{"formula": "AlN2Sc", "sg": "C2/m", "xc": "DFT-r2SCAN", "remark": "doubtful: it includes the strain energy of another functional's geometry", "E_form [eV/atom]": -1.7}